Simulation summary

## Sr2Ni3PtGe4 [P-4m2]
r2SCAN results
mean Bader effective charge Q_B of Sr: 1.37 e
mean Bader effective charge Q_B of Ni: -0.34 e
mean Bader effective charge Q_B of Pt: -1.03 e
mean Bader effective charge Q_B of Ge: -0.17 e

## ZrAg2Au [I-4m2]
r2SCAN results
Zr 4d PDOS at E_F (states/eV/Zr atom): 1.61
Ag 4d PDOS at E_F (states/eV/Ag atom): 0.075
Au 5d PDOS at E_F (states/eV/Au atom): 0.099

## Ca2NiCoSi4O12 [C2]
r²SCAN+U results
⟨μ_spin(Ni)⟩ including induced moments: 2 μB
⟨μ_spin(Co)⟩ including induced moments: 3 μB

## Li2PdRh2O6 [C2/m]
r²SCAN + SOC results
energy separation of the spin-split valence bands: 0.00 meV
VB spin-splitting coefficient α: 0.00 eV Å
conduction-band spin splitting: 0.00 meV
linear spin-splitting coefficient of the conduction band: 0.00 eV Å

## Er5Tl3 [P63/mcm]
r2SCAN results
unscreened plasma energy of the conduction electrons: 1.80 eV
minimum principal-axis bare plasma energy ħω_p,min: 1.71 eV
lowest plasmon excitation energy: 12.86 eV
solar absorptivity of the opaque material: 48 %
visible transmittance T_vis at a film thickness of 10 nm: 28 %
hyperbolic window width: 0.00 eV

## Fr2SnI6 [Fm-3m]
r²SCAN+rVV10 shifted to the HSE06 gap results
n(0): 2.19
high-frequency relative permittivity: 4.81
n at 589 nm: 2.21
optical absorption edge at 1 μm⁻¹ (direct transitions only): 1.26 eV
theoretical absorption onset energy minus bandgap: 0.43 eV
optical absorption edge at 10 μm⁻¹ (direct transitions only): 4.41 eV

## DyCr4Al8 [I4/mmm]
r2SCAN results
total magnetic moment without the 4f contribution: 0.00 μB per formula unit

## Cu2CrS4 [I-42m]
r²SCAN + SOC results
energy separation of the spin-split valence bands: 0.00 meV
conduction-band spin splitting: 0.00 meV

## Pd9Pt2Au [P4/mmm]
r2SCAN results
magnetic moment per atom: 0.3 μB/atom

## Cr3MnRh12 [P4/mmm]
r2SCAN results
closest Cr–Rh contact distance: 2.66 Å
first-neighbor distance r(Rh–Rh): 2.67 Å
closest Mn–Rh contact distance: 2.68 Å

## Cs3MgCd2Cl9 [P-3m1]
HSE06 results
theoretical energy band gap: 4.0 eV

## Ta2Nb2Pd [I4/mmm]
r2SCAN results
hyperbolic window width: 0.00 eV
mean ε2 over 800–2500 nm (interband only, no Drude term): 61